a mean-field microkinetic model on rev-vdW-DF2 (worse than guessing on published processes) run on thermal (plasma-free) ALD of Ru on Ru(0001), RuF5 + Si2H6 chemistry, doses: 10 Pa for 2 s then 100 Pa for 10 s, with 5 s purges (remark: this model missed its lab check; some by-products' volatility is assumed; by-products leave only because the model's crowding weakens their binding; self-limited growth; the outcome rests on a by-product's vapour pressure, which is very unsure) finished: net areal density of Ru atoms added per cycle at 100 °C = 0.83 atoms/nm²